{"formula": "BiSbS3", "case": "nanosheet, uniaxially strained in-plane by -1.5%, normal to a shortest lattice vector", "xc": "DFT-PBE", "energy relative to the unstrained cell [meV/atom]": 1.378, "uniaxial stress, positive in tension [N/m]": -1.058}
{"formula": "InGa2PAs2", "sg": "P3m1, No. 156", "case": "uniaxial [1-100] strain of -3.6%, laterally clamped", "xc": "DFT-PBE", "energy relative to the unstrained cell [meV/atom]": 11.21, "uniaxial stress, positive in tension [GPa]": -4.199}
{"formula": "In8N7As", "sg": "Cm, No. 8", "case": "under biaxial strain of +2% in the (100) plane, other dimensions fixed", "xc": "PET-MAD-S 1.6 (machine-learned potential)", "energy relative to the unstrained cell [meV/atom]": 11.07, "mean in-plane stress, positive in tension [GPa]": 5.018}
{"formula": "ordered Hf0.5Zr0.5N", "sg": "P4/mmm, No. 123", "case": "biaxial ε∥ = +2%, (001) plane", "xc": "SevenNet-l3i5 (machine-learned potential)", "energy relative to the unstrained cell [meV/atom]": 15.30, "mean in-plane stress, positive in tension [GPa]": 9.788}
{"formula": "MgZnO2", "sg": "P3m1", "case": "-0.75% biaxial strain in the (0001) plane", "xc": "rigid-ion Morse (force field)", "energy relative to the unstrained cell [meV/atom]": 0.660, "mean in-plane stress, positive in tension [GPa]": -1.221}
{"formula": "Si3Ge2Sn", "sg": "Imm2, No. 44", "case": "uniaxial [100] strain of -2.4%, laterally clamped", "xc": "DFT (LDA)", "energy relative to the unstrained cell [meV/atom]": 6.625, "uniaxial stress, positive in tension [GPa]": -4.045}
{"formula": "CsReN2F2", "sg": "C2/c", "case": "+1% uniaxial strain along [100]", "xc": "DFT-PBEsol", "energy relative to the unstrained cell [meV/atom]": 0.110, "uniaxial stress, positive in tension [GPa]": 0.404}
{"formula": "Hf3TiNb2N6", "sg": "P-3m1", "case": "+0.75% biaxial strain in the (0001) plane", "xc": "PET-OMat-S (machine-learned potential)", "energy relative to the unstrained cell [meV/atom]": 1.487, "mean in-plane stress, positive in tension [GPa]": 2.861}
{"formula": "α-Ga4GeO8", "case": "biaxial ε∥ = +2%, (010) plane", "xc": "DFT-PBEsol", "energy relative to the unstrained cell [meV/atom]": 7.486, "mean in-plane stress, positive in tension [GPa]": 5.629}
{"formula": "BaPbAl4Te8", "sg": "P422", "case": "-1.5% biaxial strain in the (001) plane", "xc": "SevenNet-l3i5 (machine-learned potential)", "energy relative to the unstrained cell [meV/atom]": 2.127, "mean in-plane stress, positive in tension [GPa]": -0.681}
{"formula": "Cd6HgTe7", "sg": "R3m, No. 160", "case": "-3% [0001] uniaxial strain", "xc": "DFT-PBE", "energy relative to the unstrained cell [meV/atom]": 4.842, "uniaxial stress, positive in tension [GPa]": -1.394}
{"formula": "GaAl2", "sg": "P-3m1, No. 164", "case": "biaxial ε∥ = +2.4%, (0001) plane", "xc": "BLYP", "remark": "doubtful", "energy relative to the unstrained cell [meV/atom]": 3.537}
{"formula": "ordered MoS0.5Se1.5", "case": "nanosheet, +1% uniaxial strain along the shortest lattice vector", "xc": "GFN1-xTB (tight binding)", "energy relative to the unstrained cell [meV/atom]": 0.740, "uniaxial stress, positive in tension [N/m]": 0.723}
{"formula": "ordered Sn0.5Ge0.5Se0.5Te0.5", "case": "nanosheet, uniaxially strained in-plane by +1.6%, normal to a shortest lattice vector", "xc": "PET-MAD-S 1.6 (machine-learned potential)", "remark": "doubtful: it relaxed to a cell whose proportions differ from the given one's by over 8%", "energy relative to the unstrained cell [meV/atom]": 0.654, "uniaxial stress, positive in tension [N/m]": 0.180}
{"formula": "ordered Sn0.5Si0.5O2", "sg": "Cmmm, No. 65", "case": "biaxial ε∥ = -1%, (001) plane", "xc": "rigid-ion Morse (force field)", "energy relative to the unstrained cell [meV/atom]": 3.154, "mean in-plane stress, positive in tension [GPa]": -5.064}
{"formula": "CsCNS", "sg": "Pnma, No. 62", "case": "shear strain of +1.2% between the [010] and [001] directions", "xc": "PET-OMAD-S+D3(BJ) (machine-learned potential)", "energy relative to the unstrained cell [meV/atom]": 0.007, "shear stress [GPa]": 0.011}
{"formula": "FeNiB2", "sg": "Imma, No. 74", "case": "biaxial ε∥ = +1.5%, (001) plane", "xc": "SevenNet-l3i5 (machine-learned potential)", "energy relative to the unstrained cell [meV/atom]": 3.470, "mean in-plane stress, positive in tension [GPa]": 4.572}
{"formula": "HgMgS2", "sg": "P3m1", "case": "+2% uniaxial strain along [0001], other dimensions held", "xc": "SevenNet-l3i5 (machine-learned potential)", "energy relative to the unstrained cell [meV/atom]": 2.436, "uniaxial stress, positive in tension [GPa]": 1.548}
{"formula": "ScSn3Si4", "sg": "Pm-3m, No. 221", "case": "biaxial ε∥ = +1.5%, (001) plane", "xc": "GFN1-xTB (tight binding)", "energy relative to the unstrained cell [meV/atom]": 7.560, "mean in-plane stress, positive in tension [GPa]": 4.139}
{"formula": "Ga5P2As2Sb", "sg": "R3m", "case": "-1.6% biaxial strain in the (10-10) plane", "xc": "DFT-PBE", "energy relative to the unstrained cell [meV/atom]": 4.992, "mean in-plane stress, positive in tension [GPa]": -2.136}
{"formula": "In3GaSe4", "sg": "Cm", "case": "+3.6% uniaxial strain along [010], other dimensions held", "xc": "r²SCAN+D3(BJ)-ATM", "energy relative to the unstrained cell [meV/atom]": 8.155, "uniaxial stress, positive in tension [GPa]": 2.451}
{"formula": "Pb3Sn3STe5", "sg": "Pmmm, No. 47", "case": "+1.5% [001] uniaxial strain", "xc": "DFT-PBE", "energy relative to the unstrained cell [meV/atom]": 1.139, "uniaxial stress, positive in tension [GPa]": 0.734}
{"formula": "VNbO4", "sg": "I-4m2, No. 119", "case": "biaxial ε∥ = -1%, (001) plane", "xc": "MACE-MPA-0 (machine-learned potential)", "energy relative to the unstrained cell [meV/atom]": 2.018, "mean in-plane stress, positive in tension [GPa]": -2.464}
{"formula": "FeB-type HfSi", "sg": "Pnma", "case": "+4.5% shear strain between [010] and [100]", "xc": "PET-OMAD-S (machine-learned potential)", "energy relative to the unstrained cell [meV/atom]": 14.30, "shear stress [GPa]": 6.124}
{"formula": "ordered ZnS0.5Se0.5", "sg": "R3m, No. 160", "case": "+1.6% [0001] uniaxial strain", "xc": "DFT-PBEsol", "energy relative to the unstrained cell [meV/atom]": 1.660, "uniaxial stress, positive in tension [GPa]": 1.730}
{"formula": "CeSi", "sg": "Pnma", "case": "-3% uniaxial strain along [010], other dimensions held", "xc": "CHGNet 0.3.0 (machine-learned potential)", "energy relative to the unstrained cell [meV/atom]": 5.754, "uniaxial stress, positive in tension [GPa]": -2.835}
{"formula": "ordered MnHf0.5Ti0.5O3", "sg": "R3, No. 146", "case": "under biaxial strain of +1% in the (0001) plane, other dimensions fixed", "xc": "SevenNet-l3i5 (machine-learned potential)", "energy relative to the unstrained cell [meV/atom]": 3.001, "mean in-plane stress, positive in tension [GPa]": 4.030}
{"formula": "ordered Fe3Ge0.5Si0.5", "sg": "P4/mmm, No. 123", "case": "under biaxial strain of +2% in the (001) plane, other dimensions fixed", "xc": "SevenNet-0 (machine-learned potential)", "energy relative to the unstrained cell [meV/atom]": 9.495, "mean in-plane stress, positive in tension [GPa]": 6.247}
{"formula": "indium phosphide", "case": "under biaxial strain of +2% in the (001) plane, other dimensions fixed", "xc": "GFN1-xTB (tight binding)", "energy relative to the unstrained cell [meV/atom]": 9.273, "mean in-plane stress, positive in tension [GPa]": 2.655}
{"formula": "Ba2ZnBi2", "sg": "Ibam, No. 72", "case": "under biaxial strain of +3% in the (010) plane, other dimensions fixed", "xc": "DFT-PBE", "energy relative to the unstrained cell [meV/atom]": 13.54, "mean in-plane stress, positive in tension [GPa]": 1.732}
{"formula": "Fe2PtPdNi4", "sg": "Pmmm, No. 47", "case": "biaxial ε∥ = +1%, (001) plane", "xc": "PET-OMat-S (machine-learned potential)", "energy relative to the unstrained cell [meV/atom]": 1.744, "mean in-plane stress, positive in tension [GPa]": 2.220}
{"formula": "hcp gold", "sg": "P63/mmc, No. 194", "case": "under biaxial strain of +1.6% in the (11-20) plane, other dimensions fixed", "xc": "EAM (force field)", "energy relative to the unstrained cell [meV/atom]": 9.724, "mean in-plane stress, positive in tension [GPa]": 5.527}